First-principles data

1. SrCaSe4 [C2]: r2SCAN volume 27.6 A^3/atom
2. LiScAuAl [F-43m]: PBEsol computed bandgap 0.45 eV
3. Ta4WMoCu2 [Amm2]: PET-OMAD-S (machine-learned potential) lowest ω_opt(Γ) (< 0 if imaginary) 99.37 cm^-1
4. cadmium oxide [I4/m]: HISS computed smallest valence-to-conduction band gap at the same k-point 2.373 eV [measured: CdO (Fm-3m): smallest direct gap = 2.26 eV (polycrystal, optical, degenerate n-type, annealed at 900 C, Burstein shifted, photocurrent spectroscopy)]
5. AgCu5 [Cmmm]: HSE06 volume 13.0 A^3/atom
6. Ba2Au3Ge [Pmm2]: PBEsol elastic Debye temperature θD 154.6 K
7. Hf3Si4C7 [R3m], on the lattice of Ti3Si4C7: r2SCAN (remark: doubtful) ⟨ε∞⟩ 11.06, isotropically averaged refractive index n(λ → ∞) 3.326
8. Pb3CdTe3S [Pmmm]: r2SCAN volume 31.3 A^3/atom
9. ordered Ta0.5Nb0.5OBr2I [Cm], -0.8% strain applied along the [001] axis: r2SCAN+D3(BJ) volume 27.9 A^3/atom
10. ordered AuAlSe1.5Te0.5 [C2], at a pressure of 6 GPa: LDA computed bandgap 0.98 eV
11. ordered GaP0.75Sb0.25 [I-42m], with the lattice vectors of In4P3Sb: HISS computed smallest valence-to-conduction band gap at the same k-point 0.475 eV
12. silver hexafluoroantimonate [R-3]: HSE06 (remark: doubtful) harmonic average of the effective mass of holes over crystal directions 3.777 mₑ
13. NbW2Au3 [P4/mmm]: PBEsol elastic stiffness constant C33 321.6 GPa, elastic stiffness constant C44 133.5 GPa, direction-averaged ωp 6.741 eV, basal-plane Drude plasma energy ħω_p 7.431 eV, orientationally averaged ρλ figure of merit 6.595 10⁻¹⁶ Ω m², in-plane ρ0 × λ (⊥ c) 5.165 10⁻¹⁶ Ω m²
14. B2 VRu [Pm-3m], +3% biaxial strain in the (110) plane: r2SCAN+rVV10 mean density of states in a window of roughly ±0.2 eV centred on EF 1.650 states/eV per atom, avg. Fermi velocity vF 2.967 10⁵ m/s, strain energy 26.88 meV per atom, mean biaxial stress (tension positive) 10.26 GPa
15. ordered CaHf0.5Zr0.5Sb0.5P1.5 [Pm], at a pressure of 1 GPa: HSE06 mean density of states in a window of roughly ±0.2 eV centred on EF 0.107 states/eV per atom
16. FeCu4S4 [I-42m], +2% strain applied along the [001] axis: r2SCAN lowest ω_opt(Γ) (< 0 if imaginary) 85.27 cm^-1